Simulation summary

Task: estimate the r²SCAN on r²SCAN+rVV10 geometries result for an I atom (bonded to Si of the surface) of reacted SiH2I2 (split into FH2ISi (with F from the slab, with no bond to the surface) and I (on Si)) on Si(100)-(2×1), with one F on each dimer atom (coverage 0.85 per nm²) (remark: other products may be lower).
Answer: Bader charge of I (ground state) -0.47 e, Bader charge of I (with the core hole, counting its charge) 0.12 e and adsorbate's gain of Bader electrons with the core hole (which overstates the charge transfer) 0.37

Task: estimate the r²SCAN on r²SCAN+rVV10 geometries result for an I atom (bonded to Si) of intact adsorbed SiH2I2 on F-terminated amorphous Al$_2$O$_3$ (7.2 F nm⁻²) (adsorbate coverage of 0.90 per nm²) (remark: one small patch, and a learned potential made the glass; the surface is metastable, as it has a lower form).
Answer: Bader charge of I (ground state) -0.51 e, Bader charge of I (with the core hole, counting its charge) 0.15 e and adsorbate's gain of Bader electrons with the core hole (which overstates the charge transfer) 0.08

Q: What does r²SCAN on r²SCAN+rVV10 geometries give for an I atom (bonded to Ti of the surface) of reacted SiH2I2 (split into FH2ISi (with F from the slab, with no bond to the surface) and I (on Ti)) on fluorinated anatase TiO2(101), with 5.2 terminal F and 5.2 bridging F per nm² (coverage 0.86 per nm²) (remark: other products may be lower)?
A: The Bader charge of I (ground state) is -0.30 e, the Bader charge of I (with the core hole, counting its charge) is 0.21 e and the adsorbate's gain of Bader electrons with the core hole (which overstates the charge transfer) is 0.45.